Calculated properties

Within rev-vdW-DF2//r2SCAN+rVV10, the reaction Hf(NO3)4 → HfN4O12* (with its ring open) at a full inhibitor layer of acetic acid (bound by AcOH → C2H3O2* + ½ H2; 6.7 per nm²), less one molecule per cell, on clean copper (111) surface (lateral cell area: 1.48 nm²) (remark: not checked against measurements; the inhibitors move aside, over an unknown barrier) is found to have a reaction energy to the adsorbed products, relative to the separated reactants of -1.23 eV.

The etch step *Zn + *OH + HBr(g) → *Zn-Br + H2O(g) (HBr turning OH into H2O) on hydroxylated wurtzite ZnO(0001), with 5.6 bridging OH per nm² (1.08 nm² cell) was studied in RPBE//r2SCAN+rVV10 (remark: not checked against measurements; the polar slab has an unscreened field), where its relative energy of the separated products (separated reactants = 0) equals -1.09 eV, its net energy change from separated reactants to separated products at the best site located equals -1.37 eV and its ΔE_rxn from isolated reactants to adsorbed products (before desorption) equals -1.70 eV.

The reaction Ru(EtCp)2 → Ru(EtCp)* + EtCp* (Ru(EtCp)2 = bis(ethylcyclopentadienyl)ruthenium) at a full inhibitor layer of bis(dimethylamino)dimethylsilane (bound by SiMe2(NMe2)2 → SiC6H17N2* + ½ H2; 0.7 per nm²) on clean cobalt (0001) surface (lateral cell area: 1.47 nm²) was studied in rev-vdW-DF2//r2SCAN+rVV10 (remark: not checked against measurements; the inhibitors move aside, over an unknown barrier), where its reaction energy to the adsorbed products, relative to the separated reactants equals -1.99 eV.

The reaction Si-O + H2 → Si-H + H-O of one molecule with one Si-O bond in amorphous SiO2 with one OH group to six Si (modelled as Si36O75H6) (at one 1.63 Å bond picked for a low product, with the attacked Si bonded to 4 O, and the leaving O to 2 Si at an angle of 125° to the bond) was studied in r2SCAN on r2SCAN+rVV10 geometries (remark: the same calculation in r2SCAN+rVV10 missed its lab check on reaction energies; the glass is a bond-switching model), where its energy change on reaction, starting from the free gas and the gas-free glass (negative when favoured) equals 0.67 eV.

the reaction CCC(CH2)CO* → CH2CCC* + CO* on Ru(10-15) was studied in RPBE//rev-vdW-DF2 (remark: not checked against measurements), where its reaction energy with each species adsorbed separately equals -0.53 eV.

Within optB88-vdW//rev-vdW-DF2, the step Al(Me-amd)Cl2_ads → Al(Me-amd)Cl_ads + Cl_ads over Al/Ir-terminated IrAl(110) (Me-amd: N,N'-dimethylacetamidinate) (remark: this method puts whole depositions too far uphill) is found to have a reaction energy with each species adsorbed separately of 0.19 eV.

CH3CC(a) → CH3C(a) + C(a) on the iridium (111) surface was studied in rev-vdW-DF2 (remark: not checked against measurements), where its reaction energy with each species adsorbed separately equals -0.75 eV.

Within rev-vdW-DF2, SiClF2* → SiF2* + Cl* on the Si-terminated Mo5Si3(110) surface (remark: not checked against measurements) is found to have a reaction energy with each species adsorbed separately of -0.63 eV.